Formula  Space group  Case  Theory  Remark  Result
trigonal NaCu4S3O  P3m1  -  SCAN  -  density of states within about 0.4 eV of the Fermi level 0.283 states/eV per atom
monoclinic ordered GaAs0.5Sb0.5  Cm  -  AM05  -  density of states within about 0.4 eV of the Fermi level 0.043 states/eV per atom
rhombohedral TiWC2  R-3m  -  RPBE  -  density of states within about 0.4 eV of the Fermi level 0.338 states/eV per atom
CoNiSi2  Pmn21  neutral Si vacancy (site 2 of 2), under -1.5% of biaxial strain in the (100) plane (on the ordered crystal's own axes), 32-atom cell  GGA-PBEsol  -  density of states within about 0.4 eV of the Fermi level 0.449 states/eV per atom
orthorhombic CuSe2  Pnnm  neutral antisite Cu on the Se sublattice, 24-atom cell  r²SCAN  -  density of states within about 0.4 eV of the Fermi level 0.472 states/eV per atom
monoclinic Pd3PtGe2Si2  Cm  -  LDA  -  density of states within about 0.4 eV of the Fermi level 0.263 states/eV per atom; energy of mixing from Pd2GeSi and Pt2GeSi in the Cm structure -8.858 meV/atom
Sc4Al3Ru  Im-3m  -  GGA-PBE  doubtful  density of states within about 0.4 eV of the Fermi level 0.456 states/eV per atom
cubic Ti6Ir7Al16  Fm-3m  Nb-on-Ti substitution, 1 in 6  LAK  -  density of states within about 0.4 eV of the Fermi level 0.353 states/eV per atom
A15 Ta3Sn  -  -  GGA-PBEsol  doubtful  density of states within about 0.4 eV of the Fermi level 0.909 states/eV per atom
trigonal HfNbS4  P-3m1  neutral Hf vacancy, 24-atom cell  LDA  -  density of states within about 0.4 eV of the Fermi level 0.676 states/eV per atom
tetragonal Li2Ga2SiGe  P-4m2  -  optB88-vdW  -  density of states within about 0.4 eV of the Fermi level 0.050 states/eV per atom
hexagonal ThCu2  P6/mmm  Co-on-Cu substitution, 16.7% Co  GGA-PBEsol  -  density of states within about 0.4 eV of the Fermi level 0.764 states/eV per atom
rhombohedral Al2PBi  R-3m  under -1.2% of biaxial strain in the (0001) plane  TPSS  -  density of states within about 0.4 eV of the Fermi level 0.382 states/eV per atom
cubic Li2AgIn  F-43m  neutral antisite Li on the In sublattice, 32-atom cell  r2SCAN+rVV10  -  density of states within about 0.4 eV of the Fermi level 0.303 states/eV per atom
CsCl-type PdCu  -  neutral Cu vacancy, 32-atom cell  r²SCAN  doubtful  density of states within about 0.4 eV of the Fermi level 0.658 states/eV per atom
C15 Laves phase BaPd2  Fd-3m  Li-on-Pd substitution, 1 in 16  r²SCAN  doubtful  density of states within about 0.4 eV of the Fermi level 0.296 states/eV per atom
Na2ZnTaO4  P-6m2  neutral Ta vacancy, 32-atom cell  GGA-PBEsol  -  density of states within about 0.4 eV of the Fermi level 0.176 states/eV per atom
cubic YAg4In  F-43m  -  LDA  -  density of states within about 0.4 eV of the Fermi level 0.146 states/eV per atom
hexagonal Rb3As  P6_3/mmc  S-on-As substitution, 1 in 6  GGA-PBE  -  density of states within about 0.4 eV of the Fermi level 0.146 states/eV per atom
rock-salt HfC  Fm-3m  Y substituting for Hf, 1 in 16  GGA-PBE  -  density of states within about 0.4 eV of the Fermi level 0.150 states/eV per atom
orthorhombic ordered PtGe0.5Si0.5  Pmc2_1  under +1% of biaxial strain in the (001) plane (on the ordered crystal's own axes)  GGA-PBEsol  -  density of states within about 0.4 eV of the Fermi level 0.258 states/eV per atom
CoNi3Si8  Pmmm  -  MS2  -  density of states within about 0.4 eV of the Fermi level 0.166 states/eV per atom
InBP2  R3m  Pb substituting for In, 1 in 7  GGA-PBEsol  -  density of states within about 0.4 eV of the Fermi level 0.180 states/eV per atom
trigonal HfPtSe3Te  P3m1  -  GGA-PBE  -  density of states within about 0.4 eV of the Fermi level 0.206 states/eV per atom